Simulation summary

Within rev-vdW-DF2, an ordered monolayer of the phosphonic acid C18H39O3P (R-PO(OH)2 → RPO3* + H2, R = octadecyl) on bare W(110) surface (packing density 4.04 molecules/nm², 2 per supercell) (remark: this kind of calculation missed its lab check) is found to have a monolayer thickness (top atom of the uncoated surface to top atom of the molecules, excluding H) of 19.3 Å. An ordered monolayer of the thiol C2H6S (R-SH → RS* + H*, R = ethyl, H* on a surface anion) on clean monoclinic ZrO₂(1̄11) (packing density 2.25 molecules/nm², 1 per supercell) was studied in rev-vdW-DF2 (remark: this kind of calculation missed its lab check), where its monolayer thickness (top atom of the uncoated surface to top atom of the molecules, excluding H) equals 2.4 Å. An ordered monolayer of the phosphonic acid C10H6F17O3P (R-PO(OH)2 → RPO3* + H2, R = 1H,1H,2H,2H-perfluorodecyl) on bare Mo(110) surface (packing density 2.38 molecules/nm², 1 per supercell) was studied in rev-vdW-DF2 (remark: this kind of calculation missed its lab check), where its monolayer thickness (top atom of the uncoated surface to top atom of the molecules, excluding H) equals 12.0 Å. Within rev-vdW-DF2, an ordered monolayer of the carboxylic acid C11H5F17O2 (R-COOH → RCOO* + ½ H2, R = 1H,1H,2H,2H-perfluorodecyl) on clean TiN(100) surface (packing density 2.8 molecules/nm², 1 per supercell) (remark: this kind of calculation missed its lab check) is found to have a monolayer thickness (top atom of the uncoated surface to top atom of the molecules, excluding H) of 13.1 Å. An ordered monolayer of the thiol C8H18S (R-SH → RS* + ½ H2, R = octyl) on bare Ta(110) surface (packing density 3.72 molecules/nm², 2 per supercell) was studied in rev-vdW-DF2 (remark: this kind of calculation missed its lab check), where its monolayer thickness (top atom of the uncoated surface to top atom of the molecules, excluding H) equals 9.1 Å. Within rev-vdW-DF2, an ordered monolayer of the alcohol C8H18O (R-OH → RO* + H*, R = octyl, H* on a surface anion) on clean α-Al₂O₃(0001) surface (packing density 2.56 molecules/nm², 1 per supercell) (remark: this kind of calculation missed its lab check) is found to have a monolayer thickness (top atom of the uncoated surface to top atom of the molecules, excluding H) of 6.8 Å. An ordered monolayer of the phosphonic acid C11H25O3P (R-PO(OH)2 → RPO3H* + ½ H2, R = undecyl) on bare Cu(111) surface (packing density 5.21 molecules/nm², 2 per supercell) was studied in rev-vdW-DF2 (remark: this kind of calculation missed its lab check), where its monolayer thickness (top atom of the uncoated surface to top atom of the molecules, excluding H) equals 15.4 Å. An ordered monolayer of the phosphonic acid C4H11O3P (R-PO(OH)2 → RPO3H* + H*, R = butyl, H* on a surface anion) on pristine anatase TiO₂(101) (packing density 5.17 molecules/nm², 2 per supercell) was studied in rev-vdW-DF2 (remark: this kind of calculation missed its lab check; protons moved, so the layer isn't quite the equation's product), where its monolayer thickness (top atom of the uncoated surface to top atom of the molecules, excluding H) equals 7.6 Å.